Calculated properties

orthorhombic InAl2P3(100) surface (Cmc2_1), 12.0 Å thick film / HSE06@PBE / valence band maximum below the vacuum level 6.2 eV
monoclinic Sc2Sb2SeTe5 (Cm), 2D form, 2L / PBE+D3(BJ) (remark: doubtful: the k-points may have missed a band edge, or a crossing of bands) / valence band maximum below the vacuum level 4.9 eV
HgZnSe2 (R3m), neutral Hg-on-Zn antisite, 28-atom cell, from the pure elements / PBEsol / ΔEf 0.8 eV
Ni3Pd, (111) film, about 8 Å thick / r2SCAN / work function Φ 4.7 eV
orthorhombic In2AlSb2As(010) surface (Imm2), 19.9 Å thick film / PBEsol / electron affinity (EA) 4.2 eV
orthorhombic TiPtSi2(010) surface (Pmc2_1), 4.7 Å thick film / PBE / mean density of states in a window of roughly ±0.2 eV centred on EF 0.794 states/eV per atom
cubic EuO (europium monoxide) (Fm-3m), (001) surface, 5.1 Å thick film / HSEsol (remark: doubtful: this k-mesh is coarse for a metal) / work function Φ 2.1 eV; vs experiment: EuO (Fm-3m): work function 1.8 eV
SnGePBr, 2D form / PBEsol / nearest-neighbor distance averaged over all atoms 2.575 Å / thickness between the outermost atoms 8.900 Å / unit cell dimension a 3.824 Å / lattice constant b 4.486 Å / average bond length from Br to its 2 closest atoms 2.840 Å